Simulation summary

We ran r²SCAN+rVV10 on MnSn2O2Cl2 (space group C2/m) (remark: not the ground state) and found that its hole mass (harmonic mean over directions) is 1.459 m_e and its largest spin moment on one atom is 4.285 μB.
When tetragonal K₂LiAg₃V₂O₈ (space group P4̄) is calculated with HSE06 (remark: doubtful), the hole mass (harmonic mean over directions) is 1.720 m_e.
We ran r2SCAN on monoclinic Sr₂ZnPAs (space group P2₁/m) and found that its hole mass (harmonic mean over directions) is 0.221 m_e.
When monoclinic SrAg₂Te₂ (space group C2/c) is calculated with r²SCAN+D3(BJ)-ATM, the hole mass (harmonic mean over directions) is 0.445 m_e.
We ran r²SCAN+D3(BJ) on an isolated sheet of rhombohedral CaS₂C₂O₆F₆ (space group R3̄) (2 layers) (remark: doubtful) and found that its hole mass (harmonic mean over directions) is 4.234 m_e.
We ran rVV10 on a sheet of InSbTe3 (space group Pnma) (2 layers) and found that its hole mass (harmonic mean over directions) is 0.620 m_e.
We ran r²SCAN+D4 on tetragonal CdZn₂SeTe₂ (space group I4̄m2) and found that its hole mass (harmonic mean over directions) is 0.233 m_e.
When Rb2InBiBr6 (space group R3) is calculated with PBEsol, the hole mass (harmonic mean over directions) is 0.175 m_e.
We ran r2SCAN on tetragonal Ga₄Ge₂SeS (space group I4̄) and found that its hole mass (harmonic mean over directions) is 0.213 m_e, its shear modulus (Hill average) is 36.86 GPa, its Young's modulus (Hill average) is 92.83 GPa, its highest zone-centre vibration of the computed cell is 302.8 cm⁻¹, its Poisson's ratio (Hill average) is 0.259 and its longitudinal speed of sound in a polycrystal is 4.846 km/s.
When monoclinic InGa₃Al₈As₁₂ (space group Cm) is calculated with SCAN, the hole mass (harmonic mean over directions) is 0.212 m_e.
When triclinic In₂GaBNP₃ (space group P1) is calculated with PBEsol (remark: doubtful: the gap is so narrow that the bands may be inverted), the hole mass (harmonic mean over directions) is 0.214 m_e.
We ran r2SCAN on monoclinic Rb₃KZn₂SnPb (space group Pm) and found that its hole mass (harmonic mean over directions) is 1.101 m_e and its energy of mixing from Rb3KZn2Pb2 and Rb3KZn2Sn2 in the Pm structure is 0.297 meV/atom.
When monoclinic MgLu₂TiO₆ (space group P2₁/c) is calculated with PBEsol, the hole mass (harmonic mean over directions) is 1.294 m_e, the shear modulus (Hill average) is 93.49 GPa, the Young's modulus (Hill average) is 238.5 GPa, the Poisson's ratio (Hill average) is 0.276 and the longitudinal speed of sound in a polycrystal is 6.170 km/s.
We ran r2SCAN on monoclinic KRb₃AuBr₂Cl (space group Pm) (remark: doubtful) and found that its hole mass (harmonic mean over directions) is 3.432 m_e.
When Mg2Cd8S6TeSe3 (space group Pm) is calculated with r2SCAN, the hole mass (harmonic mean over directions) is 0.533 m_e and the energy of mixing from MgCd4S3Se2 and MgCd4S3Te2 in the R3m structure is 5.166 meV/atom.
We ran r²SCAN+D3(BJ) on an isolated sheet of monoclinic ThSe₂Cl₂ (space group C2/m) (2 layers) (remark: doubtful) and found that its hole mass (harmonic mean over directions) is 4.540 m_e.
We ran rev-vdW-DF2 on Bi4Sb2Se4S2Te3 (space group P-1) and found that its hole mass (harmonic mean over directions) is 0.281 m_e and its energy of mixing from Bi6Se4S2Te3 and Sb6Se4S2Te3 in the P-1 structure is -1.398 meV/atom.
When an isolated sheet of trigonal SnO₂ (tin dioxide) (space group P3̄m1) (2 layers) is calculated with r²SCAN+D3(BJ) (remark: doubtful), the hole mass (harmonic mean over directions) is 4.102 m_e.
When monoclinic KRbSn₂S₂O (space group C2/m) is calculated with SCAN, the hole mass (harmonic mean over directions) is 0.296 m_e.
When trigonal ordered Sn₀.₇₅Si₀.₂₅O₂ (space group P3) is calculated with r²SCAN-L (remark: doubtful), the hole mass (harmonic mean over directions) is 4.287 m_e.
We ran r2SCAN on tetragonal LaSbO₄ (lanthanum orthoantimonate) (space group I4₁/a) (remark: doubtful) and found that its hole mass (harmonic mean over directions) is 4.016 m_e.
When an isolated sheet of rhombohedral ZrS₂ (zirconium disulfide) (space group R3̄m) (2 layers) is calculated with MS2, the hole mass (harmonic mean over directions) is 0.287 m_e.
We ran optB88-vdW on pyrochlore Lu₂Zr₂O₇ (space group Fd3̄m) and found that its hole mass (harmonic mean over directions) is 1.256 m_e.
We ran PBEsol on cubic K₂SBr₆ (space group Fm3̄m) (remark: doubtful) and found that its hole mass (harmonic mean over directions) is 0.927 m_e.